First-principles data

When an O atom (bonded to Mo, and to Hf of the surface; one of 2 alike) of intact adsorbed MoO2Cl2 on amorphous HfO2 surface at a coverage of 6.7 F atoms per nm² (coverage 0.84 per nm²) is calculated with r2SCAN+rVV10 (remark: one small patch, and a learned potential made the glass; the surface is metastable, as it has a lower form; at best metastable, as a reacted form is lower), the oxygen–molybdenum bond length is 1.71 angstrom, the bond length between adsorbate O and surface Hf is 2.28 angstrom and the height relative to the topmost heavy atom of the surface before adsorption is -0.6 angstrom.

When rock-salt TaC [Fm-3m] is calculated with r2SCAN + Boltzmann transport (remark: this method missed its lab check; the phonons aren't converged), the ρph(295 K) is 21.0 μΩ cm and the ρph(373 K) is 27.2 μΩ cm.

When a Cl_C-V_Si pair in 4H-SiC (on the hexagonal site of Si and the quasi-cubic site of C, net spin 1 μB at charge +2 and 2 μB at charge +1) is calculated with DFT (r2SCAN) (remark: the spin is unsure; may be a broken-symmetry spin state; such values missed their lab check), the emission FWHM at 0 K for electron capture in charge state +2 is 0.33 eV.

When Cr on W's site in 2H-WS2 [P63/mmc] is calculated with hybrid DFT (HSE06) (remark: unreliable, as a larger cell changes the relaxation energy greatly; this method missed its lab check on levels), the relaxation energy E_rel (hole capture, initial charge -1) is 0.14 eV.

When an Ir atom (bonded to 5 C, and to 4 Cu of the surface) of intact adsorbed (1,3-cyclohexadiene)(methylcyclopentadienyl)iridium on bare Cu(111) (coverage 0.67 per nm²) is calculated with RPBE ΔSCF on r2SCAN+rVV10 geometries (remark: its lab check passed, but had no case like this; partly dissociated, with a bond stretched by over 18%; its calibration, in a metal, may not carry over; less sure for a transition metal in a compound), the binding energy of the Ir 4f7/2 photoemission line (zero at the Fermi level, calibrated using one measured line) is 60.60 eV.

We ran DFT (r2SCAN) on a Zn atom (neighbours O at 1.83, 1.85 and 1.88 Å; nearest metal Zn at 2.79 Å; 2.27 Å from the defect) at an O vacancy (charge +2; the missing O was bonded to 2 In and 2 Zn; nearest metals Zn at 2.3 Å, Zn at 2.4 Å, In at 2.5 Å, In at 2.6 Å and Zn at 2.9 Å) in amorphous In-Zn-O with In:Zn = 1:3 (remark: not checked against measurements; a learned potential made the glass; without the cell's charged background, about 0.2 eV higher per unit of positive charge; with the core hole its sign may differ) and found that its Zn 1s binding energy shift without final-state effects, relative to the Zn average in the defect-free film is 1.02 eV and its change in the atom's initial-state Zn 1s binding energy on introducing the defect is 1.22 eV.

When an intact Si–N bond close to the Si3N4/polar-face Al0.25Ga0.75N interface (1.1 Å into the amorphous Si3N4 from interface 2, the N face, (000-1), of Al0.25Ga0.75N against Si3N4, total charge 0, reaction: Si-N + HF → Si-F + H-N) is calculated with r2SCAN + harmonic transition-state theory (remark: one path at one site in one model; the bonds that change differ from those named; may include a change elsewhere in the stack; only H's modes are counted, with one too many at the saddle; no tunnelling; not checked against measurements), the forward H/D kinetic isotope effect at 125 °C is 1.2, the forward H/D kinetic isotope effect at 400 °C is 1.1, the reverse H/D kinetic isotope effect at 125 °C is 1.7 and the reverse H/D kinetic isotope effect at 400 °C is 1.3.

We ran DFT (r2SCAN) on a Ga atom (bonded to 4 O; 2.54 Å from the defect) at interstitial H (charge -1; as H on metal; nearest metals Zn at 1.6 Å, Zn at 1.9 Å, Ga at 2.5 Å, Zn at 2.6 Å and Ga at 3.0 Å) in a-InGaZnO (In:Ga:Zn = 1:1:2) (remark: not checked against measurements; a learned potential made the glass; usually not the lowest form at this charge; without the cell's charged background, about 0.2 eV higher per unit of positive charge; with the core hole its sign may differ) and found that its Ga 1s binding energy shift without final-state effects, relative to the Ga average in the defect-free film is -0.09 eV and its change in the atom's initial-state Ga 1s binding energy on introducing the defect is 0.02 eV.

We ran DFT (r2SCAN) on C on O's site next to F on O's site in alpha-Al2O3 [R-3c] (charge -3, atom: C with 5 Al at 1.89 to 2.07 Å, part of the defect) (remark: leaves out electrons in basins with no nucleus) and found that its ground-state q_Bader(C) is -2.93 e.

We ran binary-encounter-Bethe (BEB) theory on G0W0 levels//ωB97X-D3(BJ) on gaseous SH(NEtMe) (name: (ethylmethylamido)hydridosulfur) (remark: not checked against measurements) and found that its total electron-impact ionization cross section at 10 eV is 0.203 Å², its total electron-impact ionization cross section at 12 eV is 0.838 Å², its total electron-impact ionization cross section at 15 eV is 2.39 Å², its total electron-impact ionization cross section at 20 eV is 5.82 Å², its total electron-impact ionization cross section at 30 eV is 10.8 Å² and its total electron-impact ionization cross section at 50 eV is 14.8 Å².

We ran DFT (r2SCAN) on Re_Ti in tetragonal TiAl3 [I4/mmm] and found that its q_Bader(Re) is -3.91 e, its Re magnetic moment is 0 Bohr magnetons, its relaxation volume is -7.6 Å³ and its nearest Re–Al separation is 2.67 angstrom.

When an O atom (bonded to 2 Ga and 1 Zn; 2.80 Å from the defect) at an O vacancy (charge +2; the missing O was bonded to 3 Ga; nearest metals Ga at 1.8 Å, Ga at 2.2 Å, Ga at 2.5 Å, Zn at 2.9 Å and Zn at 3.8 Å) in amorphous Ga-Zn oxide (Ga:Zn = 1:1) is calculated with LAK on r2SCAN geometries (remark: such values missed their lab check; a learned potential made the glass; includes a lasting rearrangement of the glass), the ¹⁷O NMR quadrupolar coupling parameter C_Q is 3.99 MHz.